Computed values

monoclinic La4CSe3 in P2/c, neutral V_La (next to 2 C and 4 Se), 32-atom cell by vdW-DF3-opt2 -> near-Fermi-level density of states (DOS, window half-width ≈ 0.4 eV) 0.349 states/eV per atom
monoclinic Ge11Si in C2, In_Si, 1 in 4 by LDA (remark: doubtful: it includes the strain energy of another functional's geometry) -> energy of substitution 0.60 eV
trigonal Mg2Ti4CN (11-20) surface in P-3m1, 6.1 Å film by HSE06 -> work function Φ 3.33 eV
tetragonal GaAl3As2Sb2 in P-4m2, neutral Al_As, 32-atom cell by r2SCAN+SOC -> theoretical largest energy gap near the Fermi level 0.754 eV, theoretical E_gap (HOMO-LUMO) 0.000 eV
tetragonal La4RhPd (101) surface in P4/mcc, 7.1 Å film by PBEsol -> γ_surf 0.88 J/m²
trigonal HfTaSi2C4 (11-20) surface in P3m1, 6.5 Å film by r2SCAN -> valence band maximum below the vacuum level 3.98 eV
BaZnTiSe4, thin (100)-oriented layer, about 12 Å thick (on the ordered crystal's own axes) by HSE06 -> theoretical energy gap 2.63 eV
orthorhombic GeSi5 (010) surface in Pmn21, 11.6 Å film, hydrogen-capped by PET-OMAD-S (machine-learned potential) -> excess energy per unit surface area vs. the bulk and free H2 molecules 0.229 J/m²